When a sheet of SbSe2 in P-3m1 (1 layer) is calculated with rev-vdW-DF2, the density of states within about 0.2 eV of the Fermi level is 0.673 states/eV per atom.